Computed values

At the r2SCAN0 level, the cadmium mercury telluride Cd₅HgTe₆ (#157) shows a CdTe–HgTe mixing energy (P63mc endmembers as reference) of 0.750 meV per atom.

According to r2SCAN+rVV10, the cadmium mercury telluride CdHg₂Te₃ (#36) has a CdTe–HgTe mixing energy (P63mc endmembers as reference) of 4.306 meV per atom.